DFT results

Within PW91, dicesium trisulfide(1 0 0) surface (#36) (15.1 Å film) (remark: doubtful: it includes the strain energy of another functional's geometry) is found to have a surface energy of 0.1 J/m2.

In experiments on Zn (P63/mmc), the mean surface energy is 0.83 J/m² (solid at melting point). Within PBE, hcp zinc metal(10-10) surface (13.7 Å film) is found to have a surface energy of 0.7 J/m2.

Within rSCAN, the (110) surface of galena (PbS) (Fm-3m) (10.6 Å film) (remark: doubtful: it includes the strain energy of another functional's geometry) is found to have a surface energy of 0.6 J/m2.

Within MACE-MPA-0 (machine-learned potential), ScGaZnO4(11-20) surface (#160) (6.5 Å film) is found to have a surface energy of 1.0 J/m2.